Simulation summary

clean Al(111) surface, Cl atom (bonded to Si; one of 4 alike) of intact adsorbed Si2Cl6, coverage 0.91 per nm² / r²SCAN+rVV10 (remark: partly dissociated, with a bond stretched by over 18%; at best metastable, as a reacted form is lower) / bond length Cl-Si: 2.04 Å / height above the adsorbate-free surface's top heavy atom: 5.9 Å
hydroxylated (-111) surface of monoclinic HfO2 (2.3 terminal OH/nm², 2.3 bridging OH/nm², 2.3 H2O/nm²), Cl atom (bonded to Si, and to Hf of the surface; accepting an H bond from O) of intact adsorbed SiMe3Cl, coverage 0.76 per nm² / r²SCAN+rVV10 / bond length Cl-Si: 2.12 Å / bond length Cl-Hf (to the surface): 3.06 Å / hydrogen-bond length from H to its acceptor (accepted from O): 2.56 Å / height above the adsorbate-free surface's top heavy atom: 1.0 Å
clean Mo(110) surface, Cl atom (bonded to Si, and to Mo of the surface; one of 2 alike) of intact adsorbed SiCl2, coverage 0.89 per nm² / r²SCAN+rVV10 (remark: at best metastable, as a reacted form is lower) / bond length Cl-Si: 2.23 Å / bond length Cl-Mo (to the surface): 2.63 Å / height above the adsorbate-free surface's top heavy atom: 2.7 Å
bare (101) surface of anatase TiO2, Cl atom (bonded to Si) of intact adsorbed SiHCl3, coverage 0.86 per nm² / r²SCAN+rVV10 (remark: at best metastable, as a reacted form is lower) / bond length Cl-Si: 2.02 Å / height above the adsorbate-free surface's top heavy atom: 4.5 Å